{"compound": "tausonite (SrTiO3)", "system": "Be on the Ti site", "method": "r2SCAN", "r_min(Be–O), charge state q = +2 [Å]": 1.59, "off-center displacement of Be (charge state +2) [Å]": 0.77, "r_min(Be–O), charge state q = -2 [Å]": 1.63, "off-center displacement of Be (charge state -2) [Å]": 0.61}